DFT results

According to r2SCAN+U, at the ground state's structure, Lu2Si2O7 (No. 96) has a Ce(III) 5d level depth below EC (est.) of 0.81 eV.
At the PBEsol, at the ground state's structure level, CaAlBO4 (No. 62) shows a Ce(III) 5d level depth below EC (est.) of 1.14 eV.